[rVV10] Ge₂PtS₆ [C2/m, No. 12]: mean distance from the Ge site to its 6 nearest neighbours = 2.463 Å